Calculated properties

According to r2SCAN+rVV10, an unsupported w-ZnO(0001) film (P6_3mc, 10 cation layers) (2×2 cell, with 2 × (OH⁻ added on the positive face and H⁺ added on the negative face) per 36 Å² cell) (remark: not checked against measurements) has a polar displacement at the film center normalized to the bulk value (along the bulk polar direction) of 103 %, an absolute in-plane polar displacement of the cations with respect to the anions at mid-film of 0.000 Å and a polar shift of the cation sublattice against the anion sublattice at the slab center, toward the positive face of 0.641 Å.

According to r2SCAN+rVV10, a free-standing (100) slab of polar orthorhombic (Pca21) ZrO2 with 3 cation layers (polar axis c, bare) (remark: not checked against measurements; it may have no barrier to the lower form; only metastable) has a polar displacement at the film center normalized to the bulk value (along the bulk polar direction) of 53 %, an absolute in-plane polar displacement of the cations with respect to the anions at mid-film of 0.153 Å and a magnitude of the out-of-plane cation–anion polar displacement at the film center of 0.024 Å.

At the r2SCAN+rVV10 level, a free-standing (101) film of 8 cation layers cut from polar orthorhombic (Pca21) Hf0.5Zr0.5O2 (polar axis c, Hf and Zr in alternate planes, with 3 HCl taken up on each face per 37 Å² cell) (remark: not checked against measurements; it may have no barrier to the lower form; only metastable) shows a polar displacement at the film center normalized to the bulk value (along the bulk polar direction) of 45 %, an absolute in-plane polar displacement of the cations with respect to the anions at mid-film of 0.132 Å and a polar shift of the cation sublattice against the anion sublattice at the slab center, toward the positive face of 0.049 Å.